{"formula": "amorphous InGaZnO4 (cooled at 3 K/ps)", "case": "O atom (neighbours Ga at 1.85 Å (which has 4 O), Ga at 2.04 Å (5 O), Ga at 2.19 Å (5 O), In at 2.19 Å (7 O)), defect-free, quenched sample 7, 1 eV broadening, energy scale calibrated to ZnO's measured peak", "xc": "r2SCAN with a full core hole", "remark": "such values missed their lab check; a learned potential made the glass", "O K-edge onset energy (σ = 0.25 Mb) [eV]": 532.44, "O K-edge XAS centroid (528–548 eV) [eV]": 538.96, "1st peak energy in O K-XANES (of 3 peaks) [eV]": 534.5, "O K-edge XAS peak position (peak 2 of 3) [eV]": 541.0, "O K-edge XANES peak position (peak 3 of 3) [eV]": 547.0}
{"formula": "F dopant at the O site of amorphous In-Ga-O with cation ratio In:Ga = 1:5", "case": "at an O position whose bonds measured 1.85 and 1.86 Å to Ga and 2.18 Å to In before the defect was introduced", "xc": "DFT-r2SCAN", "remark": "a learned potential made the glass; not checked against measurements; one site in one model", "Fermi level, counted upwards from the conduction band minimum, at which the ion takes two electrons and parts into a neutral O vacancy and a distant ion (charge +1) [eV]": 0.46}
{"formula": "Ge(110), with one H on each top Ge atom", "case": "etch step (*Ge)(*GeH)Ge(OH)2 + H2O(g) → (*Ge)Ge(OH)3 + *GeH2 (H2O breaking the Ge-Ge chain bond; once the site has reacted with 1 H2O), 1.36 nm² cell", "xc": "HSE06-D3(BJ)//r2SCAN+rVV10", "remark": "not checked against measurements", "adsorption energy E_ads before reaction (negative = exothermic) [eV]": -0.46, "energy of the product state with respect to the non-interacting reactants [eV]": 0.58}
{"formula": "amorphous In-Zn oxide (In:Zn = 1:1)", "case": "O atom (bonded to 2 In and 2 Zn at 2.05 to 2.19 Å), defect-free, quenched sample 7", "xc": "r2SCAN with semicore states", "remark": "such values missed their lab check; a learned potential made the glass", "NQCC C_Q for ¹⁷O [MHz]": -1.09}
{"formula": "dehydrogenation of Hacac* to acac* and H* over Ir(100)", "case": "Hacac: acetylacetone (enol), acac: acetylacetonate", "xc": "harmonic transition-state theory on optB88-vdW//rev-vdW-DF2", "remark": "the same calculation in rev-vdW-DF2 missed its lab check on barriers", "log10 of the forward rate constant in s⁻¹ at 200 °C": 5.6, "log10 of the forward rate constant in s⁻¹ at 300 °C": 7.0, "log10 of the forward rate constant in s⁻¹ at 400 °C": 8.0, "log10 of the backward rate constant in site⁻¹ s⁻¹ at 300 °C and unit coverages": 4.5, "log10 of the reaction probability per gas-surface collision at 300 °C": 0.0}
{"formula": "reaction Ru(C2H5)Cp(CO)2* → Ru(cyclo[CCHCHCHCH])(C2H5)(CO)2* + H* on Ru(0001) precovered with 5.0 C2H5 per nm²", "case": "in-plane cell area 1.59 nm²", "xc": "optB88-vdW//rev-vdW-DF2", "remark": "the same calculation in rev-vdW-DF2 missed its lab check on clean surfaces' barriers; the layer rearranges into a higher form than its reference, and a lower one may exist; the search may have missed a lower arrangement of the layer; any barrier to entering the layer is left out", "transition-state level on the energy profile, with the gas-phase reactant as zero [eV]": -0.67}
{"formula": "amorphous oxide of In and Ga in the atomic ratio 2:1", "case": "O atom (bonded to 2 In and 1 Ga; 2.59 Å from the defect) at an O vacancy holding one H (charge +1; as H on metal; the missing O was bonded to 2 In and 1 Ga; nearest metals Ga at 1.9 Å, In at 2.1 Å, In at 2.4 Å, Ga at 3.0 Å and In at 3.1 Å)", "xc": "DFT-r2SCAN", "remark": "not checked against measurements; a learned potential made the glass; without the cell's charged background, about 0.2 eV higher per unit of positive charge; with the core hole its sign may differ", "O 1s binding energy shift in the initial-state approximation, relative to the O mean in the pristine film [eV]": -0.12, "change in the atom's initial-state O 1s binding energy on introducing the defect [eV]": 0.30}
{"formula": "In_Hf near the a-HfO2/a-InGaZnO4 interface", "case": "within a-HfO2, 0.4 Å beyond interface 1, first shell of 6 O", "xc": "DFT-r2SCAN", "remark": "one site in one model; includes a wider rearrangement of the stack; involves a charge at which the stack's own anions bond to each other; not converged with the cell's size; the same calculation in HSE06 missed its lab check", "(+1/-1) charge transition level above the a-InGaZnO4 VBM [eV]": 0.70}
{"formula": "dissociation of adsorbed SiH2Cl2 into adsorbed SiH2Cl and adsorbed Cl on the Si-terminated (011) surface of IrSi (b < a < c setting) precovered with 19.1 Ir per nm²", "case": "in-plane cell area 1.57 nm²", "xc": "rev-vdW-DF2", "remark": "not checked against measurements; the surface itself rearranges; it may split as it lands; an adsorbed state may be short-lived", "reaction energy with each species adsorbed separately [eV]": -1.34}
{"formula": "amorphous Ga2O3", "case": "O atom (bonded to 3 Ga; 2.46 Å from the defect) at interstitial H (charge -1; as H on metal; nearest metals Ga at 1.6 Å, Ga at 1.8 Å, Ga at 3.3 Å, Ga at 3.3 Å and Ga at 3.4 Å)", "xc": "LAK on r2SCAN geometries", "remark": "such values missed their lab check; a learned potential made the glass; usually not the lowest form at this charge", "NQCC C_Q for ¹⁷O [MHz]": 5.29}
{"formula": "free-standing Hf0.5Zr0.5O2 slab (parent phase: monoclinic P21/c, orientation: (001), cation layers: 6)", "case": "planes alternating Hf and Zr, 2×1 in-plane supercell, unpassivated, 2 Sm substituting Hf plus 1 O vacancy per 53 Å² surface cell, dopants in the second cation layer from the lower-vacuum-level face of the undoped film", "xc": "r2SCAN on r2SCAN+rVV10 geometries", "remark": "not checked against measurements", "Sm doping energy relative to bixbyite Sm2O3 as reactant and monoclinic HfO2 as product [eV per Sm]": 0.570, "doping-induced change in the vacuum-level step (face with the higher undoped vacuum level minus face with the lower) [eV]": 0.69}
{"formula": "gas-phase abstraction Ru(MeCp)2 + H → Ru(cyclo[C(CH2)CHCHCHCH])(MeCp) + H2", "xc": "transition-state theory with Eckart tunneling on ωB97M-V//ωB97X-D3(BJ)", "remark": "not checked against measurements", "high-pressure-limit log₁₀(reaction efficiency per collision) at 100 °C": -5.9, "high-pressure-limit log₁₀(reaction efficiency per collision) at 200 °C": -5.1, "high-pressure-limit log₁₀(reaction efficiency per collision) at 300 °C": -4.5, "high-pressure-limit log₁₀(reaction efficiency per collision) at 400 °C": -4.0}